Calculated properties

[r2SCAN meta-GGA] SrCuAs2 in I4/mmm: CIELAB lightness L* = 78, CIE 1976 a* coordinate = 11, CIELAB b* (+ yellow, − blue) = 23, chroma (C*_ab) = 25
[r²SCAN+U] Fe2Mo2O7(SeO3)2·H2O in C2/c: average volume of iron atoms by Bader partitioning = 7.7 Å3, average volume of molybdenum atoms by Bader partitioning = 9.4 Å3, average volume of hydrogen atoms by Bader partitioning = 1.9 Å3, average volume of selenium atoms by Bader partitioning = 16.5 Å3, average volume of oxygen atoms by Bader partitioning = 14.4 Å3
[r2SCAN meta-GGA] Sr4Zr3O10 in Pbca: Pugh's ductility index (B/G) = 1.97, longitudinal speed of sound = 6.76 km s⁻¹, v_t = 3.72 km s⁻¹, mean sound velocity v_m = 4.15 km s⁻¹, T_D = 506 K, minimal lattice thermal conductivity (k_min) = 1.3 W m⁻¹ K⁻¹
[r²SCAN+U] KMnCl3·2H2O in P-1: modulus of rigidity (G) = 8.5 GPa, Young's modulus E = 22.4 GPa, lateral contraction ratio ν = 0.31, mass density = 2.23 g/cc, K = 18.8 GPa, universal anisotropy index (5G_V/G_R + K_V/K_R − 6) = 1.2 [experimental value: density 2.2 g/cm³ (293 K, flotation)]